When Bi12TiO20 (I23) is calculated with r2SCAN+rVV10, the magnetic moment is 0.00 μ_B/atom.

When Mn16Rh15HgSi16 (Cm, No. 8) is calculated with r2SCAN meta-GGA, the magnetic moment is 1.27 μ_B/atom.

When CdAs2 (I4122) is calculated with r2SCAN meta-GGA, the magnetic moment is 0.00 μ_B/atom.

We ran r2SCAN meta-GGA on Ca2BiScO6 (P21/c) and found that its magnetic moment is 0.00 μ_B/atom.

We ran HSE06 hybrid DFT on CaMgGeO4 olivine and found that its magnetic moment is 0.00 μ_B/atom.

When P4Se3S3 (Pmc21) is calculated with r2SCAN+rVV10, the magnetic moment is 0.00 μ_B/atom.

We ran r2SCAN meta-GGA on K3AsSe3 (P2_13, No. 198) and found that its magnetic moment is 0.00 μ_B/atom.

We ran r2SCAN+rVV10 on ScI3 (P6_3/mmc, No. 194) and found that its magnetic moment is 0.00 μ_B/atom.